Computed values

Formula	Space group	System	Functional	Result
MgCd2Zn4Te7	R3m	at 2 GPa	PET-OMat-S+D3(BJ) (machine-learned potential)	volume 29 Å3/atom
monoclinic La$_{8}$Sb$_{2}$Te$_{4}$SeS	C2/m	-	PET-OMat-S (machine-learned potential)	K$_{0}$ 56 GPa